Task: estimate the r²SCANh result for ScSiSe3 in R-3 (+4.5% biaxial strain in the (0001) plane, other dimensions held).
Answer: calculated Eg^dir 2.270 eV